DFT results

formula, space group, system, experimental value, functional, remark, net spin moment [Bohr magnetons per atom]
CoFe3Mn(010) slab, Cm, 5.9 Å thick film, -, PBEsol, -, 2.06
Fe4Ni, R-3m, -, Fe0.8Ni0.2 (alloy): saturation moment per atom = 2.22 μB, SOGGA, -, 2.20
CoAg3Cu2, P3m1, "(11-20) surface, 4.1 Å film", -, HSE06, -, 0.35
KPrTe2(11-20) slab, R-3m, 4.6 Å thick film, -, PBEsol+U, -, 0.50
BaIrOPtS5, P1, -, -, HSE06, -, 0.11
CaCoF4(101) slab, I41/a, 9.4 Å thick film, -, HISS, -, 0.50
BaNiO5Y2(100) slab, Immm, 7.5 Å thick film, -, PBEsol, not the ground state; doubtful: two programs disagree under PBEsol, 0.22
Fe2Ni3PtV2, I4mm, -, -, HSE06, "doubtful: the run may have ended in a false, metastable or unconverged electronic or spin state", 0.86
Al2BFe6, P-62m, -, -, r2SCAN, -, 1.60
As2CuMg2O8(001) slab, P-1, 18.6 Å thick film, -, HLE16, -, 0.08
CoCu2Ni3Pt2Ru8, I4mm, -, -, r2SCAN, -, 0.25
Co3Ni3Ru, I4mm, -, -, PBEsol, -, 0.89
CuSO4, P21/m, "sheet, 3 layers", -, HISS, not the ground state, 0.17
Fe5Al6, Immm, "(001) surface, 17.7 Å film", -, MGGAC, -, 0.83
CuO8P2Sr2(001) slab, C2/m, 12.6 Å thick film, -, r2SCAN, not the ground state, 0.08
AlGdPd, -, "(10-10)-oriented slab, ca. 12 Å thick", -, HSE06, -, 2.45
Co5Fe2MnPd, Cm, -, -, HSE06, -, 2.18
AsCoNdO, P4/nmm, -, -, HSE06, -, 0.91
B2Fe3(101) slab, P4/mbm, 6.3 Å thick film, -, HSE06, -, 1.54
Cu5Ni4, I4/mmm, -, -, r2SCAN+rVV10, -, 0.20
MgTm, Pm-3m, -, -, HISS, -, 0.73
FeRhCo2, I-4m2, "(100) surface, 3.6 Å film", -, HSE06, -, 2.10
Ca2F8Rh, C2/m, -, -, BEEF-vdW, -, 0.09
AsMnS4, C2/m, "nanosheet, 1L", -, HSE06, -, 0.39